Relaxed structures from a DFT study of a free-standing (0001) film of 7 cation layers cut from wurtzite (P63mc) AlN; 2×2 cell, with 3 × (OH⁻ added on the positive face and H⁺ added on the negative face), doped with 1 Sc for Al per 33 Å² cell

They can include metastable forms, forms that only their symmetry keeps from distorting, and reference structures, such as a clean host or a free molecule. Many lattices were held, and may come from another functional. Learned potentials proposed many of the starting structures, and made any amorphous part.

A film (27 Al, 6 H, 28 N, 3 O and 1 Sc atoms), relaxed in r2SCAN+rVV10:
65
Lattice="6.2034 0 0 3.1017 5.3723 0 0 0 32.9" pbc="T T F"
H 1.53 0.874 7.007
H 4.656 0.874 7.007
H 6.195 3.541 7.008
N 1.543 0.867 8.03
N 4.643 0.867 8.03
N 6.195 3.555 8.03
N 3.093 3.554 8.05
Al 3.093 1.83 8.597
Al 6.195 1.763 8.631
Al 4.586 4.416 8.597
Al 7.804 4.416 8.598
N 3.093 1.747 10.487
N 6.195 1.763 10.487
N 4.657 4.457 10.487
N 7.732 4.457 10.488
Al 1.551 0.862 11.116
Al 4.635 0.863 11.116
Al 3.093 3.553 11.073
Al 6.194 3.564 11.115
N 1.54 0.867 12.992
N 4.644 0.868 12.99
N 3.093 3.552 12.969
N 6.193 3.551 12.99
Al 3.092 1.766 13.602
Al 6.194 1.762 13.606
Al 4.639 4.446 13.599
Al 7.748 4.446 13.594
N 3.092 1.762 15.485
N 6.193 1.761 15.483
N 4.639 4.446 15.481
N 7.743 4.446 15.47
Al 1.538 0.864 16.098
Al 4.645 0.859 16.093
Al 3.085 3.556 16.098
Al 6.195 3.553 16.092
N 1.537 0.864 17.981
N 4.648 0.853 17.971
N 3.077 3.56 17.978
N 6.196 3.553 17.969
Al 3.104 1.761 18.557
Al 6.184 1.769 18.594
Al 4.644 4.435 18.582
Al 7.728 4.446 18.627
N 3.124 1.764 20.416
N 6.186 1.773 20.469
N 4.64 4.425 20.453
N 7.722 4.443 20.546
Al 1.563 0.871 20.97
Al 3.092 3.529 21.025
Al 4.649 0.887 21.114
Al 6.157 3.534 21.214
N 1.65 0.866 22.762
O 3.175 3.467 22.842
O 4.638 1.001 22.912
N 6.003 3.492 23.117
Al 4.518 4.562 23.509
Al 3.006 1.735 23.717
Al 6.515 1.716 23.793
Sc 7.722 4.419 24.15
O 1.668 2.562 24.773
N 3.371 5.369 24.814
N 3.53 0.65 25.255
H 0.418 0 25.818
H 4.317 1.006 25.796
H 2.741 0.657 25.893

A film (27 Al, 6 H, 28 N, 3 O and 1 Sc atoms), relaxed in r2SCAN+rVV10:
65
Lattice="6.2034 0 0 3.1017 5.3723 0 0 0 32.9" pbc="T T F"
H 1.543 0.887 7.006
H 4.667 0.887 7.006
H 6.206 3.556 7.007
N 1.555 0.881 8.029
N 4.655 0.881 8.029
N 3.105 3.568 8.05
N 6.206 3.57 8.029
Al 3.105 1.844 8.596
Al 6.206 1.778 8.629
Al 4.597 4.43 8.597
Al 7.815 4.43 8.597
N 3.105 1.761 10.486
N 6.206 1.777 10.485
N 4.669 4.471 10.487
N 7.744 4.471 10.487
Al 1.563 0.877 11.114
Al 4.647 0.877 11.114
Al 3.105 3.567 11.073
Al 6.206 3.578 11.114
N 1.553 0.883 12.988
N 4.658 0.881 12.989
N 3.105 3.566 12.968
N 6.206 3.566 12.989
Al 3.106 1.78 13.598
Al 6.207 1.776 13.604
Al 4.651 4.462 13.595
Al 7.762 4.459 13.597
N 3.109 1.774 15.479
N 6.207 1.776 15.481
N 4.653 4.465 15.474
N 7.761 4.457 15.477
Al 1.555 0.882 16.095
Al 4.66 0.875 16.094
Al 3.109 3.564 16.095
Al 6.202 3.569 16.087
N 1.556 0.889 17.976
N 4.668 0.863 17.975
N 3.113 3.557 17.976
N 6.193 3.572 17.961
Al 3.122 1.762 18.584
Al 6.206 1.791 18.591
Al 7.751 4.436 18.579
Al 4.653 4.474 18.597
N 3.158 1.743 20.466
N 6.198 1.815 20.467
N 7.751 4.393 20.453
N 4.632 4.503 20.484
Al 4.713 0.81 21.041
Al 3.116 3.53 21.032
Al 1.56 0.948 21.086
Al 6.173 3.594 21.153
O 5.007 0.51 22.753
O 3.284 3.449 22.833
N 1.562 1.057 22.929
N 6.016 3.755 23.028
Al 4.482 4.665 23.456
Al 2.708 2.116 23.931
Sc 6.079 1.817 24.004
Al 7.341 4.72 23.953
O 7.777 3.161 24.848
N 3.954 1.052 24.886
N 3.813 5.109 25.157
H 3.231 4.483 25.707
H 1.406 0.128 25.789
H 3.806 1.089 25.894

A film (27 Al, 6 H, 28 N, 3 O and 1 Sc atoms), relaxed in r2SCAN+rVV10:
65
Lattice="6.2034 0 0 3.1017 5.3723 0 0 0 32.9" pbc="T T F"
H 1.545 0.914 7
H 4.67 0.912 7
H 6.21 3.579 7
N 1.558 0.906 8.023
N 4.657 0.905 8.023
N 3.108 3.592 8.043
N 6.21 3.593 8.023
Al 6.209 1.801 8.623
Al 3.108 1.869 8.59
Al 4.601 4.455 8.59
Al 7.818 4.454 8.591
N 3.108 1.786 10.48
N 6.21 1.801 10.48
N 4.672 4.496 10.48
N 7.747 4.495 10.481
Al 1.566 0.901 11.108
Al 4.65 0.902 11.108
Al 3.108 3.592 11.067
Al 6.209 3.603 11.107
N 1.557 0.907 12.984
N 4.66 0.908 12.982
N 3.109 3.592 12.963
N 6.209 3.591 12.981
Al 3.108 1.806 13.595
Al 6.21 1.803 13.597
Al 4.655 4.486 13.592
Al 7.765 4.486 13.587
N 3.109 1.804 15.479
N 6.211 1.805 15.472
N 4.659 4.489 15.473
N 7.764 4.489 15.465
Al 1.553 0.908 16.089
Al 4.665 0.904 16.085
Al 3.106 3.598 16.091
Al 6.215 3.596 16.085
N 1.549 0.91 17.971
N 4.672 0.904 17.962
N 3.105 3.6 17.973
N 6.22 3.601 17.962
Al 3.118 1.796 18.546
Al 6.204 1.822 18.599
Al 4.671 4.484 18.576
Al 7.756 4.495 18.609
N 3.127 1.784 20.402
N 4.673 4.476 20.448
N 6.201 1.84 20.486
N 7.77 4.497 20.515
Al 1.565 0.916 20.988
Al 3.125 3.556 20.98
Al 4.661 0.929 21.106
Al 6.217 3.623 21.216
N 1.619 0.88 22.797
O 3.261 3.407 22.756
O 4.6 1.023 22.907
N 6.157 3.747 23.12
Al 4.499 4.544 23.469
Al 3.004 1.743 23.693
Sc 6.407 1.75 23.934
Al 7.699 4.415 24.164
O 1.801 2.7 24.784
N 3.25 5.096 24.806
N 3.543 0.425 25.167
H 2.678 0.201 25.66
H 3.29 4.781 25.771
H 4.125 0.83 25.9

A bulk crystal (ScN), relaxed in r2SCAN+rVV10 with the lattice free:
{"group": "Fm-3m", "cell": {"a": 4.489}, "sites": [["N", "4b", 0, 0, 0.5], ["Sc", "4a", 0, 0, 0]]}

A film (27 Al, 6 H, 28 N, 3 O and 1 Sc atoms), relaxed in r2SCAN+rVV10:
65
Lattice="6.2034 0 0 3.1017 5.3723 0 0 0 32.9" pbc="T T F"
H 1.541 0.908 7.002
H 4.665 0.919 7.002
H 6.194 3.569 7.002
N 1.554 0.9 8.025
N 4.653 0.902 8.024
N 3.106 3.586 8.046
N 6.204 3.587 8.025
Al 6.206 1.795 8.628
Al 3.102 1.862 8.595
Al 7.814 4.449 8.584
Al 4.596 4.451 8.595
N 3.1 1.78 10.486
N 6.207 1.795 10.485
N 4.667 4.494 10.486
N 7.741 4.491 10.47
Al 1.561 0.897 11.128
Al 4.644 0.892 11.104
Al 3.099 3.59 11.062
Al 6.208 3.6 11.103
N 1.552 0.903 13.018
N 4.656 0.895 12.974
N 3.097 3.591 12.953
N 6.213 3.591 12.973
Al 3.123 1.812 13.59
Al 6.187 1.809 13.593
Al 4.651 4.459 13.587
Al 7.761 4.482 13.602
N 3.193 1.851 15.456
N 6.117 1.851 15.452
N 4.653 4.379 15.45
N 7.759 4.484 15.5
Sc 1.55 0.901 16.141
Al 4.659 0.91 16.12
Al 3.11 3.587 16.126
Al 6.201 3.586 16.12
N 4.668 0.899 18.018
N 3.1 3.594 18.028
N 6.214 3.594 18.017
N 1.55 0.899 18.194
Al 3.132 1.802 18.658
Al 6.189 1.822 18.7
Al 4.665 4.455 18.687
Al 7.75 4.49 18.684
N 3.145 1.796 20.508
N 6.197 1.835 20.571
N 4.665 4.441 20.555
N 7.752 4.498 20.611
Al 1.572 0.902 21.035
Al 3.105 3.557 21.106
Al 4.67 0.94 21.214
Al 6.203 3.593 21.318
N 1.612 0.874 22.842
O 3.187 3.446 22.896
O 4.663 1.128 23.005
N 6.111 3.614 23.245
Al 4.479 4.561 23.556
Al 2.985 1.718 23.779
Al 6.459 1.73 23.838
Al 7.677 4.339 24.286
O 1.691 2.604 24.835
N 3.17 5.284 24.8
N 3.501 0.377 25.217
H 2.662 0.166 25.757
H 3.284 5.259 25.811
H 4.116 0.82 25.898

A film (27 Al, 6 H, 28 N, 3 O and 1 Sc atoms), relaxed in r2SCAN+rVV10:
65
Lattice="6.2034 0 0 3.1017 5.3723 0 0 0 32.9" pbc="T T F"
H 1.549 0.915 6.999
H 4.673 0.9 7.002
H 6.225 3.562 7.001
N 1.56 0.896 8.022
N 4.66 0.894 8.024
N 3.108 3.58 8.044
N 6.214 3.581 8.023
Al 6.211 1.789 8.627
Al 3.111 1.856 8.593
Al 4.604 4.443 8.58
Al 7.821 4.444 8.595
N 3.115 1.774 10.484
N 6.212 1.79 10.484
N 4.677 4.486 10.467
N 7.752 4.488 10.486
Al 1.571 0.886 11.103
Al 4.654 0.892 11.126
Al 3.118 3.584 11.06
Al 6.209 3.594 11.102
N 1.562 0.888 12.973
N 4.666 0.898 13.016
N 3.123 3.586 12.95
N 6.206 3.585 12.97
Al 3.095 1.807 13.588
Al 6.235 1.804 13.592
Al 4.661 4.476 13.605
Al 7.771 4.453 13.579
N 7.77 4.372 15.437
N 3.026 1.846 15.454
N 6.309 1.847 15.451
N 4.665 4.478 15.508
Al 1.563 0.909 16.125
Sc 4.671 0.891 16.125
Al 3.102 3.582 16.125
Al 6.231 3.581 16.12
N 1.561 0.902 18.028
N 3.104 3.593 18.028
N 6.229 3.593 18.017
N 4.679 0.894 18.172
Al 4.674 4.471 18.642
Al 3.115 1.8 18.655
Al 6.225 1.82 18.696
Al 7.758 4.475 18.724
N 3.126 1.797 20.507
N 4.674 4.456 20.526
N 6.228 1.836 20.57
N 7.76 4.488 20.637
Al 1.58 0.899 21.066
Al 3.118 3.559 21.104
Al 4.677 0.942 21.189
Al 6.21 3.595 21.317
N 1.625 0.862 22.862
O 3.209 3.439 22.895
O 4.673 1.123 22.989
N 6.116 3.607 23.248
Al 4.487 4.552 23.572
Al 3.001 1.717 23.777
Al 6.467 1.725 23.84
Al 7.681 4.337 24.285
O 1.702 2.605 24.833
N 3.171 5.28 24.805
N 3.513 0.381 25.217
H 2.67 0.18 25.755
H 3.276 5.252 25.817
H 4.132 0.816 25.901

A film (27 Al, 6 H, 28 N, 3 O and 1 Sc atoms), relaxed in r2SCAN+rVV10:
65
Lattice="6.2034 0 0 3.1017 5.3723 0 0 0 32.9" pbc="T T F"
H 3.432 3.376 6.979
H 5.882 3.377 6.979
H 1.554 0.885 7.117
N 3.243 3.487 7.974
N 6.07 3.487 7.975
N 1.554 0.889 8.141
N 4.656 0.944 8.058
Sc 7.758 4.465 8.574
Al 3.176 1.749 8.677
Al 6.136 1.749 8.677
Al 4.656 4.452 8.696
N 3.096 1.812 10.571
N 6.217 1.812 10.571
N 4.656 4.481 10.564
N 7.758 4.478 10.668
Al 1.555 0.914 11.199
Al 4.656 0.911 11.19
Al 3.103 3.584 11.231
Al 6.209 3.585 11.231
N 1.555 0.904 13.082
N 4.656 0.917 13.083
N 3.115 3.588 13.103
N 6.198 3.589 13.102
Al 3.107 1.799 13.713
Al 6.205 1.799 13.708
Al 4.656 4.488 13.718
Al 7.758 4.492 13.689
N 3.105 1.799 15.595
N 6.21 1.8 15.586
N 4.656 4.488 15.595
N 7.759 4.489 15.571
Al 1.551 0.904 16.21
Al 4.662 0.899 16.199
Al 3.099 3.596 16.203
Al 6.214 3.594 16.197
N 1.55 0.903 18.091
N 4.668 0.899 18.076
N 3.095 3.599 18.086
N 6.217 3.597 18.074
Al 3.117 1.797 18.662
Al 6.202 1.816 18.706
Al 4.664 4.473 18.69
Al 7.748 4.493 18.732
N 3.131 1.791 20.518
N 6.208 1.83 20.582
N 4.665 4.457 20.563
N 7.752 4.5 20.648
Al 1.572 0.904 21.078
Al 3.108 3.558 21.116
Al 4.669 0.943 21.227
Al 6.202 3.596 21.331
N 1.614 0.874 22.876
O 3.195 3.443 22.909
O 4.664 1.131 23.02
N 6.108 3.614 23.263
Al 4.477 4.559 23.579
Al 2.988 1.724 23.8
Al 6.458 1.733 23.861
Al 7.671 4.344 24.304
N 3.165 5.283 24.82
O 1.691 2.612 24.855
N 3.501 0.384 25.238
H 2.66 0.179 25.776
H 3.274 5.251 25.832
H 4.119 0.82 25.921

A film (27 Al, 6 H, 28 N, 3 O and 1 Sc atoms), relaxed in r2SCAN+rVV10:
65
Lattice="6.2034 0 0 3.1017 5.3723 0 0 0 32.9" pbc="T T F"
H 1.726 0.799 6.981
H 4.448 0.798 6.981
H 6.189 3.814 6.981
N 1.65 0.843 7.997
N 4.524 0.843 7.997
N 6.189 3.726 7.998
N 3.087 3.595 8.163
Sc 6.189 1.804 8.629
Al 3.087 1.855 8.661
Al 4.594 4.465 8.662
Al 7.783 4.465 8.662
N 3.088 1.781 10.564
N 4.657 4.501 10.564
N 7.721 4.501 10.565
N 6.19 1.803 10.67
Al 3.088 3.593 11.147
Al 1.554 0.898 11.231
Al 4.621 0.899 11.23
Al 6.189 3.614 11.229
N 1.545 0.903 13.103
N 4.633 0.905 13.102
N 3.089 3.592 13.056
N 6.19 3.6 13.101
Al 3.089 1.809 13.711
Al 6.191 1.802 13.698
Al 4.634 4.484 13.708
Al 7.748 4.485 13.702
N 3.089 1.805 15.593
N 6.192 1.803 15.579
N 4.636 4.485 15.588
N 7.746 4.486 15.578
Al 1.534 0.905 16.2
Al 4.646 0.902 16.194
Al 3.084 3.597 16.208
Al 6.195 3.593 16.194
N 1.533 0.903 18.083
N 4.65 0.9 18.072
N 3.079 3.6 18.088
N 6.199 3.598 18.071
Al 3.1 1.797 18.659
Al 6.185 1.817 18.701
Al 4.648 4.475 18.688
Al 7.73 4.494 18.729
N 3.112 1.791 20.514
N 6.188 1.831 20.578
N 4.646 4.459 20.56
N 7.733 4.501 20.644
Al 1.552 0.906 21.075
Al 3.089 3.559 21.111
Al 4.649 0.944 21.223
Al 6.183 3.597 21.327
N 1.593 0.877 22.873
O 3.175 3.444 22.904
O 4.644 1.133 23.017
N 6.088 3.616 23.259
Al 4.456 4.561 23.575
Al 2.967 1.727 23.796
Al 6.437 1.735 23.858
Al 7.65 4.347 24.3
N 3.144 5.286 24.816
O 1.67 2.615 24.851
N 3.479 0.387 25.234
H 2.636 0.18 25.77
H 3.253 5.252 25.828
H 4.095 0.822 25.919
